Calculated properties

Task: estimate the GGA-PBEsol result for the band of the umbrella of GeH3 bonded to Ge (one mode per cell) at the reacting site after the step GeH4(g) → GeH3* + H* (at the two atoms of one dimer (bare Ge and bare Ge)) on clean 2×1-reconstructed Ge(001) surface (2.6 nm² cell) (remark: not checked against measurements; the product may have lower forms).
Answer: out-of-plane IR intensity per cell 100 km/mol

Q: What does rev-vdW-DF2 with spin-orbit coupling give for a bilayer of GaSe-type GaInSe2 (Se-Ga-In-Se from the bottom) on SnSe2 in AbC AbbA stacking (sites lettered from the bottom, anions in capitals, strained to a common lattice) (remark: not checked against measurements)?
A: The calculated bandgap energy is 0.4 eV.

Q: What does LAK on r²SCAN geometries give for an O atom (bonded to 1 In, 1 Ga and 1 Zn; 2.69 Å from the defect) at interstitial H (charge -1; as H on metal; nearest metals Zn at 1.7 Å, Zn at 1.9 Å, Zn at 2.5 Å, Zn at 2.8 Å and Zn at 3.1 Å) in amorphous oxide with a metal composition of In:Ga:Zn = 2:1:3 (remark: such values missed their lab check; a learned potential made the glass; usually not the lowest form at this charge; includes a lasting rearrangement of the glass)?
A: The ¹⁷O quadrupolar coupling constant C_Q is 4.06 MHz.

Q: What does r²SCAN on r²SCAN+rVV10 geometries give for an N atom (in C8H24N4Ta; bonded to 2 C and Ta; one of 2 alike) of the adsorbed product of the step O-H* + Ta(NMe2)5 → O-Ta(NMe2)4* + HNMe2 on hydroxylated (001) face of monoclinic-phase HfO2 bearing 7.6 bridging OH groups per square nanometer (coverage 0.95 per nm²) (remark: the product may have lower forms)?
A: The Bader effective charge of nitrogen in the ground state is -1.24 e, the Bader charge on N in the core-hole state, including the charge of the hole is -1.18 e, the core-hole-induced increase in the adsorbate's Bader electron count (overestimates CT) is 0.25 and the peak-to-peak variation of the initial-state nitrogen 1s shift among like atoms is 0.08 eV.

Q: What does RPBE//rev-vdW-DF2 give for the reaction Si3H8* → SiH3SiH2SiH2* + H* on Si-terminated C54-TiSi2(111) precovered with 5.9 I per nm² (1.36 nm² cell) (remark: the layer has a lower arrangement that the search missed; the layer rearranges into a higher form than its reference, and a lower one may exist; any barrier to entering the layer is left out)?
A: The transition-state level on the energy profile, with the gas-phase reactant as zero is 1.56 eV.

Q: What does binary-encounter-Bethe (BEB) theory on G0W0 levels//ωB97X-D3(BJ) give for gaseous NMe2 (name: dimethylaminyl radical) (remark: not checked against measurements)?
A: The incident electron energy at maximum ionization cross section is 76 eV.

Q: What does r²SCAN+rVV10 give for monoclinic (P21/c) ZrO2 with Ca on 6.25% of the cation sites and Mo on 6.25% of the cation sites (stress-free, one quasi-random Zr28Ca2Mo2O64 cell) (remark: not checked against measurements)?
A: The shortest pseudocubic lattice parameter is 5.126 angstrom, the intermediate-length cell edge in the pseudocubic setting is 5.239 angstrom and the max(a_pc, b_pc, c_pc) is 5.278 angstrom.

Q: What does HSE give for a V_O–H complex near the Al2O3/GaN(0001) interface (4.8 Å into the amorphous Al2O3 from interface 1, the Ga face, (0001), of GaN against Al2O3) (remark: one site in one model; includes a wider rearrangement of the stack; the defect moves or rebonds away from this site; a lower structure may be missing; the passivant doesn't stay bonded at the defect; not checked against measurements)?
A: The H binding energy E_b (free-atom reference, E_F at the GaN VBM, positive = bound) is 3.66 eV and the E_bind(H) (isolated-atom reference, exothermic positive, E_F at midgap of GaN) is 2.06 eV.

Task: estimate the PBE0-D3(BJ)/SMD//B3LYP-D4 result for the aqueous cleavage of the Si-N bond of Si(OH)3-NH2 (a cluster model of silicon nitride) by HF (2 further explicit waters, etchant at 1 mol/L, associative path) (remark: this method missed its lab check; ωB97M-V's Si-N barriers are far below those from measured etch rates).
Answer: ΔG‡(25 °C, largest rise from reactants or any earlier minimum) 23.8 kJ mol⁻¹ and log10 of the Eyring rate constant per bond (s⁻¹) at 25 °C and 1 M etchant 8.6

Q: What does r²SCAN+rVV10 give for the removal of one surface atom as W(g) on initially bare W(110), after adsorbing 10.6 N per nm² (0.85 nm² cell) (remark: not checked against measurements; a rebuilt layer, which a real surface needn't reach; an upper bound)?
A: The lowest removal energy found among the sites, with any ligands supplied by the surface is 9.17 eV.

Q: What does rev-vdW-DF2 give for the activated complex for chlorine diffusion into the (110) face of CoSi2 terminated by cobalt and silicon (1.2 Cl atoms/nm², between its most stable site up to 2.15 Å deep and that 2.15 to 4.3 Å deep) (remark: the saddle leads to a state with a displaced host atom)?
A: The Δz of Cl from the topmost clean-surface atoms (positive outward) is -2.29 angstrom, the minimum Cl–Co interatomic distance is 2.06 angstrom, the minimum Cl–Si interatomic distance is 2.15 angstrom and the q_Bader(Cl) is -0.91 e.

Task: estimate the LAK on r²SCAN geometries result for an In atom (bonded to 6 O at 2.07 to 2.26 Å) in amorphous In-Ga mixed oxide with a molar In-to-Ga ratio of 2:1 (defect-free, quenched sample 7) (remark: such values missed their lab check, which had only other elements; a learned potential made the glass; the sign means little, as η is near 1).
Answer: ¹¹⁵In C_Q 141 MHz

Q: What does HSE give for substitutional mercury on the aluminum site in aluminum nitride (charge +1, spin 1, about Cs symmetry, nucleus: N with 3 Al at 1.89 to 1.92 Å and 1 Hg at 2.26 Å, with the most spin, mean of 2 alike)?
A: The isotropic ¹⁴N hfcc is 7.13 MHz, the dipolar hyperfine coupling T of ¹⁴N (A∥ = A_iso + 2T) is 13.1 MHz, the ¹⁴N NQCC is 5.49 MHz, the asymmetry of the EFG tensor is 0.04, the spin density integrated over the atom's Voronoi cell is 0.550 electrons and the PAW-sphere s spin population of the atom is 0.013 electrons.

Q: What does HISS give for an S vacancy with added NH near the interface of amorphous HfO2 on monolayer WS2 (1.5 Å into the monolayer WS2 from interface 1) (remark: one site in one model; the passivant doesn't stay bonded at the defect; includes a wider rearrangement of the stack; the same calculation in HSE06 missed its lab check)?
A: The defect level (+1/0) above the valence band edge of monolayer WS2 is 0.32 eV.

Task: estimate the ωB97M-V/SMD//B3LYP-D4 result for the hydrolytic splitting of the Ge–Ge bond of the Ge model cluster Ge(OH)3-GeH3 in water with the help of H3PO4 (3 further explicit waters, etchant at 1 mol/L, associative path) (remark: this method missed its lab check).
Answer: ΔG(I4) relative to reactants at infinite separation, bond broken, new group on the center, 25 °C 162.2 kJ mol⁻¹ and G(product complex) − G(separated reactants) at 25 °C 26.6 kJ mol⁻¹

Q: What does RPBE give for interfacial diffusion of Pd along the Ti-terminated Ir(111)–TiN(111) coincidence boundary (matched at 16:13 surface cells, rotated by 13.9°, TiN strained by 0.8% and 0.8%) (remark: the same calculation in r2SCAN missed its lab check; an idealized interface; metastable, as the host can rebuild around the defect)?
A: The activation energy for diffusion along [-101] (including any defect formation energy) is 3.44 eV, the activation energy for diffusion along [1-21] (including any defect formation energy) is 3.44 eV, the activation energy difference relative to bulk diffusion, along the easiest direction is -0.48 eV and the effective boundary activation energy with segregation, Q_gb + E_seg, minus the bulk activation energy (lowest-Q direction) is -0.73 eV.

Task: estimate the HSE result for an oxygen vacancy near the a-SiO2/β-Ga2O3(-201) interface (1.7 Å into the β-Ga2O3 from interface 2, at a site bonded to 3 Ga) (remark: one site in one model; a metastable level; includes a wider rearrangement of the stack; this method missed its lab check).
Answer: (+1/0) defect level above E_V of β-Ga2O3 2.87 eV, transition level below conduction band of β-Ga2O3 (+1/0) 1.32 eV, thermodynamic transition level ε(+1/0) relative to the valence band maximum of amorphous SiO2 3.25 eV and trap depth below the conduction band of amorphous SiO2, +1/0 transition 4.23 eV

Q: What does LAK on r²SCAN geometries give for an O atom (bonded to 2 In and 1 Ga; to 3 In and 1 Ga without the defect; 2.50 Å from the defect) at an O vacancy holding one H (charge -1; as H on metal; the missing O was bonded to 3 In and 1 Zn; nearest metals Zn at 1.7 Å, In at 1.9 Å, In at 2.0 Å, In at 2.4 Å and Ga at 3.7 Å) in amorphous oxide with a metal composition of In:Ga:Zn = 2:1:1 (remark: such values missed their lab check; a learned potential made the glass; it may ionize in a larger cell; metals trap two of the electrons, and in HSE06 such forms are almost never as stable as charge +1)?
A: The ¹⁷O quadrupolar coupling constant C_Q is 4.57 MHz.

Q: What does HSE06 on r²SCAN geometries give for an O atom (bonded to 2 Ga and 1 Zn; 3.81 Å from the defect) at interstitial H (charge +1; as a hydroxyl; nearest metals Ga at 2.6 Å, Ga at 2.6 Å, In at 2.7 Å, Zn at 2.8 Å and Ga at 2.8 Å) in amorphous oxide with a metal composition of In:Ga:Zn = 2:3:1 (remark: such values missed their lab check; a learned potential made the glass; includes a lasting rearrangement of the glass)?
A: The ¹⁷O quadrupolar coupling constant C_Q is 4.85 MHz.

Q: What does r²SCAN give for vacancy-mediated lithium diffusion in niobium mononitride (space group P-6m2) (on Nb's site, paired with a vacancy of Nb)?
A: The Bader charge on Li at the saddle point is 0.85 e, the μ(Li) at the transition state is 0.02 Bohr magnetons, the saddle-point relaxation volume is -7.8 Å^3, the minimum Li-N distance at the transition state is 2.08 angstrom and the minimum Li-Nb distance at the transition state is 2.58 angstrom.

Task: estimate the r²SCAN+rVV10 result for a shorted capacitor of polar (Pca21) HfO2 (001) between Ti-ended TiN(111) electrodes (8 cation planes thick, rock-salt TiN strained to fit the film, abrupt single-domain model, polarization counted from cubic fluorite, with 1/2 O added and 1/2 H added for each outermost cation at its top interface, polarized away from the top interface, at the interface that the polarization points away from) (remark: not checked against measurements).
Answer: number of contacts from film H to electrode Ti, normalized by interface area 6.4 per nm², minimum H(film)–Ti(electrode) interatomic distance d_min 1.85 angstrom, mean contact distance between the film's hydrogen and the electrode's titanium atoms 1.89 angstrom, number of contacts from film O to electrode Ti, normalized by interface area 34.4 per nm², minimum O(film)–Ti(electrode) interatomic distance d_min 2.03 angstrom and mean contact distance between the film's oxygen and the electrode's titanium atoms 2.17 angstrom

Q: What does PBEsol ΔSCF on r²SCAN+rVV10 geometries give for a surface In atom (bonded to 5 O, and to O of the adsorbate; 0.9 Å below the adsorbate-free surface's top heavy atom) beside intact adsorbed acetic acid on bare bixbyite In2O3(111) (coverage 0.56 per nm²) (remark: its calibration, in a metal, may not carry over; at best metastable, as a reacted form is lower)?
A: The In 3d5/2 core-level binding energy (CLBE, from the surface's pre-adsorption vacuum level, aligned to one measured peak) is 449.09 eV.

Q: What does binary-encounter-Bethe (BEB) theory on G0W0 levels//ωB97X-D3(BJ) give for gaseous SeO2Br2 (name: dibromodioxoselenium) (remark: not checked against measurements)?
A: The total electron-impact ionization cross section Q_ion(100 eV) is 13.5 Å², the total electron-impact ionization cross section Q_ion(200 eV) is 10.8 Å², the total electron-impact ionization cross section Q_ion(500 eV) is 6.34 Å² and the total electron-impact ionization cross section Q_ion(1000 eV) is 3.84 Å².

Q: What does HSE06-D3(BJ)//r²SCAN+rVV10 give for the ligand transfer F* + Al(NMe2)3 → NMe2* + AlF(NMe2)2, which hands NMe2 to a top Zn atom (originally bonded to 4 F and 1 O) on fluorinated wz-ZnO(10-10), 11.9 F nm⁻² (1.34 nm² cell) (remark: r2SCAN+rVV10 missed its lab check on barriers; a lower path may exist; its electronic state is in doubt; the surface is metastable, as it has a lower form)?
A: The E_a from the adsorbed state is 1.03 eV, the transition state energy with respect to the separated reactants is -1.12 eV and the reverse barrier from the adsorbed products is 1.32 eV.